Computed values

Q: What does PBEsol give for YPtZnAl2 (space group I4mm, tetragonal)?
A: The average volume per atom is 18.2 Å³ per atom.

Task: estimate the HISS result for YZrZn2 (space group Fm-3m, cubic).
Answer: bulk modulus 86 GPa

Q: What does HSE06 give for TiRh2Al3 (space group P4/mmm) (+1.5% biaxial strain in the (001) plane, other dimensions held)?
A: The calculated bandgap is 0.00 eV.

Q: What does PBEsol+D3(BJ) give for LiAuTe (space group P63mc, hexagonal) (remark: without LO-TO splitting)?
A: The highest-frequency Γ mode without LO–TO splitting is 265 1/cm.